Simulation summary

r2SCAN+rVV10 predicts that anatase TiO₂:Ga,W (2 Ga and 1 W at Ti sites, 8-formula-unit cell) (energetically most favorable arrangement found, stress-free monoclinic cell (Cm)) (remark: not checked against measurements) has an ECN of Ga of 5.9, a largest deviation of Ga from its ideal lattice site of 0.05 Å, an average W bond length of 1.906 Å, a shortest W bond length of 1.878 Å, an ECN of W of 5.9 and a largest deviation of W from its ideal lattice site of 0.02 Å. scalar-relativistic ωB97M-V predicts that a free pair of neutral zinc and tantalum atoms (state: lowest found, energy reference: free atoms) (remark: not checked against measurements) has an energy relative to the separated atoms at R = 0.8 Å of 430.7 eV and an energy relative to the separated atoms at R = 0.9 Å of 257.5 eV. transition-state theory on r2SCAN+rVV10 predicts that a lone Ti adatom at a step of Mo(110) whose edge runs along a close-packed row (remark: this method missed its lab check on barriers; the slab's magnetism may be an artefact) has an on-terrace surface-diffusion hopping rate per path at 25 °C of 860000 s⁻¹, an on-terrace surface-diffusion hopping rate per path at 100 °C of 1.8e+07 s⁻¹, an on-terrace surface-diffusion hopping rate per path at 250 °C of 5.7e+08 s⁻¹ and an on-terrace surface-diffusion hopping rate per path at 400 °C of 3.9e+09 s⁻¹. optB88-vdW//rev-vdW-DF2 predicts that the elementary step Al(C₂H₅)₃* + RhCl(CO)₂* → Al(C₂H₅)₃Cl* + Rh(CO)₂* on Al/Rh-terminated RhAl(110) (remark: this method puts whole depositions too far uphill) has a reaction energy for separately adsorbed reactants and products of -0.25 eV. RPBE//r2SCAN+rVV10 predicts that the etch step *AlF + *NH + HF(g) → *AlF-F + *NH-H (HF splitting its H-F bond over AlF and NH) on AlN(10-10), with one F on each top Al and one H on each top N (0.93 nm² cell) (remark: not checked against measurements) has a barrier height ΔE‡ above the adsorbed pre-reaction complex of 1.91 eV, a barrier height relative to the separated reactants of 1.76 eV and a reverse activation barrier of 0.25 eV. r2SCAN+rVV10 on rev-vdW-DF2 geometries predicts that an ordered monolayer of the alkene C12H7F17 (Si-H* + R-CH=CH2 → Si-CH2CH2R*, R = 1H,1H,2H,2H-perfluorodecyl) on Si(111), with one H on each top Si atom (2.61 molecules per nm², 1 per cell) (remark: not checked against measurements) has a ΔE_rxn per molecule (vs uncoated surface + gas, negative if favourable) of -2.17 eV. ωB97X-D3(BJ) predicts that gaseous AlMe3(OH2)⁻ (doublet, anion of: aquatrimethylaluminium) (remark: more diffuse functions might bind the anion more) has a maximum Hirshfeld spin population on a single CH3 ligand of 0.06 and a Hirshfeld spin population on the aqua ligand of 0.44. ωB97X-D3(BJ) gives gaseous GaFI2⁻ (doublet, anion of: fluorodiiodogallium) a zero-point energy of 0.080 eV. HSE06 on r2SCAN geometries predicts that an O atom (bonded to 1 Ga and 2 Zn; 3.45 Å from the defect) at an O vacancy holding one H (charge +1; as H on metal; the missing O was bonded to 1 Ga and 3 Zn; nearest metals Ga at 1.8 Å, Zn at 2.1 Å, Zn at 2.3 Å, Zn at 2.8 Å and Zn at 2.9 Å) in a-InGaZnO₄ model prepared by cooling at 270 K/ps (remark: such values missed their lab check; a learned potential made the glass) has a C_Q (e²qQ/h) of ¹⁷O of 3.99 MHz. ωB97M-V/SMD//B3LYP-D4 gives the fourth transition state in the aqueous cleavage of the Ge-Sn bond of GeF3-SnH3 (a cluster model of GeSn) by F⁻ (3 further explicit waters, etchant at 1 mol/L, associative path; at this point: Ge-O forms) a q_IAO(central Ge) of 1.94 e, an IAO partial charge of the leaving tin atom of -0.18 e and a Wiberg bond index of the forming Ge–O bond of 0.03. a collision-limit estimate on r2SCAN-D4//PBE0-D3(BJ) predicts that the gas-phase reaction AgCl(thf) → AgCl + THF (thf: tetrahydrofuran) (remark: not checked against measurements) has an upper limit of log10 k∞ (k∞ in s⁻¹) at 200 °C of 5.9, an upper limit of log10 k∞ (k∞ in s⁻¹) at 300 °C of 7.9 and an upper limit of log10 k∞ (k∞ in s⁻¹) at 400 °C of 9.3. PBEsol + Landauer transport predicts that the C40 TaSi2(0001) / 7 atomic planes of Ta-terminated rock-salt TaN(111) / C40 TaSi2(0001) junction (written from the bottom layer up, lattice-matched with 3:7:3 surface cells, strains up to 0.4%, close-packed rows misoriented by 17° at the lower interface and 17° at the upper) (remark: the same calculation in r2SCAN missed its lab check on sharp joins of pure metals; an idealized interface) has an ASR (area-specific resistance) of 4.70 fΩ m², an average reflection probability R of 62.0 % and a Landauer conductance per unit area of 0.1320 ×10¹⁵ S/m². r2SCAN+rVV10 predicts that an N atom (bonded to 2 C and Hf; one of 4 alike) of gaseous tetrakis(diethylamido)hafnium (Hf(NEt2)4) (in the isolated-molecule limit) has a shortest N-C bond distance of 1.45 Å, a N-C bond length (max) of 1.46 Å and a length of the N–Hf bond of 2.05 Å. DD-RSH-CAM gives a P-for-N substitution in Al₇ScN₈ (space group Cm) (ordered-alloy cell, site 2a, Al coordination number 4, mean interatomic distance to these Al atoms 1.94 Å) a trap level E_t − E_v (+/2+) of 1.26 eV, a trap depth E_c − E_t (+/2+) of 4.75 eV, a trap level E_t − E_v (0/+) of 1.59 eV and a donor ionization energy (0/+) of 4.42 eV. r2SCAN meta-GGA predicts that Pca2₁ HfO₂ with 9.38% Cd on cation sites, compensated by vacancies on 4.69% of O sites (zero pressure, one Hf₂₉Cd₃O₆₁ SQS) (remark: not checked against measurements) has a cell length a of 5.231 Å, a b-axis lattice parameter of 5.053 Å and a c of 5.094 Å. scalar-relativistic r2SCAN gives a free pair of neutral oxygen and tellurium atoms (energetically most favorable electronic state identified) an energy spacing of the two most stable electronic configurations identified at an interatomic distance of 0.4 Å of 0.40 eV, an energy spacing of the two most stable electronic configurations identified at an interatomic distance of 0.45 Å of 0.52 eV, an energy spacing of the two most stable electronic configurations identified at an interatomic distance of 0.5 Å of 0.37 eV, an energy spacing of the two most stable electronic configurations identified at an interatomic distance of 0.8 Å of 0.94 eV and an energy spacing of the two most stable electronic configurations identified at an interatomic distance of 0.9 Å of 0.08 eV. vdW-DF2 predicts that CN adsorbed on bare Cu(111) (coverage 1.14 per nm², intact) has a shortest bond from adsorbate C to surface Cu of 2.12 Å. HSE06 hybrid DFT predicts that As on Ga's site next to interstitial H in zinc-blende GaAs (space group F-43m) (in its lowest form at each charge) has a change in defect formation energy at -1.5% volumetric strain under hydrostatic deformation, charge state -1, Fermi level at the VBM of 94 meV, a change in defect formation energy at +1.5% volumetric strain under hydrostatic deformation, charge state -1, Fermi level at the VBM of -96 meV, a formation energy relative to the unstrained crystal at -2% biaxial strain in the (001) plane, most stable orientation, defect charge -1, Fermi energy at the valence band edge of 29 meV, a formation energy relative to the unstrained crystal at +2% biaxial strain in the (001) plane, most stable orientation, defect charge -1, Fermi energy at the valence band edge of -314 meV, a formation energy at -1% strain under [110] uniaxial stress relative to the unstrained crystal, charge state -1, energetically most favourable orientation, Fermi level at the valence band maximum of -35 meV and a formation energy at +1% strain under [110] uniaxial stress relative to the unstrained crystal, charge state -1, energetically most favourable orientation, Fermi level at the valence band maximum of -79 meV. r2SCAN meta-GGA predicts that a Ga atom (bonded to 4 O at 1.77 to 1.90 Å) in amorphous mixed oxide of indium, gallium and zinc in the atomic proportions 1:3:6 (defect-free, melt-quenched sample 4) (remark: such values missed their lab check; a learned potential made the glass) has a C_Q (e²qQ/h) of ⁷¹Ga of -15.6 MHz and a η (EFG) of 0.27. transition-state theory on ωB97M-V//PBE0-D3(BJ) predicts that the gas-phase reaction HfCl3(OtBu) → HfCl3(OH) + Me2C=CH2 (remark: not checked against measurements) has a log10(k∞/s⁻¹) at 200 °C of -9.0, a log10(k∞/s⁻¹) at 300 °C of -4.9 and a log10(k∞/s⁻¹) at 400 °C of -2.1. ωB97M-V/SMD//B3LYP-D4 with 12 explicit outer waters predicts that the aqueous acid–base equilibrium [Ge(C₂H₃O₂)(OH)₃(H₂O)] ⇌ H⁺ + [Ge(C₂H₃O₂)(OH)₄]⁻ (ligand, in any protonation state: acetate) (remark: this method missed its lab check; the method's mean absolute error on like measurements is 1.6 log units) has a pK_a at 25 °C of 2.9 and a standard Gibbs free energy change for the reaction at 25 °C of 16.8 kJ mol⁻¹. r2SCAN on HSE06 geometries predicts that the O vacancy complexed with the O vacancy in wurtzite ZnO (space group P6₃mc) (charge +1, spin 1/2, about C1 symmetry, nucleus: Zn with 3 O at 1.93 Å, 3.3 Å from the atom with the most spin) (remark: this charge is never the stable one) has a quadrupole coupling constant of ⁶⁷Zn of 44.5 MHz and an atomic spin population (Voronoi partitioning) of 0.150 electrons. transition-state theory with Eckart tunneling on ωB97M-V//ωB97X-D3(BJ) predicts that the gas-phase oxidative addition Rh(EtCp) + NH3 → RhH(EtCp)(NH2) (remark: this method missed its lab check on rates; needs a change of spin, so may be far slower; may be far slower at low pressure) has a log_10 P_rxn per collision (triplet PES, T = 100 °C, high-pressure limit) of -8.1, a log_10 P_rxn per collision (triplet PES, T = 200 °C, high-pressure limit) of -7.4, a log_10 P_rxn per collision (triplet PES, T = 300 °C, high-pressure limit) of -6.8 and a log_10 P_rxn per collision (triplet PES, T = 400 °C, high-pressure limit) of -6.5. LAK on r2SCAN geometries predicts that an O atom (bonded to 2 In and 1 Ga; 2.71 Å from the defect) at an O vacancy holding two H (charge +2; as one H on metal and a hydroxyl; the missing O was bonded to 3 In; nearest metals In at 1.9 Å, In at 2.1 Å, In at 2.3 Å, In at 3.1 Å and Ga at 3.3 Å) in amorphous mixed oxide of indium, gallium and zinc in the atomic proportions 2:1:1 (remark: such values missed their lab check; a learned potential made the glass) has a C_Q (e²qQ/h) of ¹⁷O of 4.18 MHz.